## Li2Ba2SrCaSi2N6 [Cc]
r²SCAN+U ΔSCF, scaled to measurement results
estimated energy of Ce³⁺'s lowest 4f-5d absorption: 1.54 eV

## ReBeON₂H [R3m, rhombohedral]
HSE06 results
calculated band gap: 1.1 eV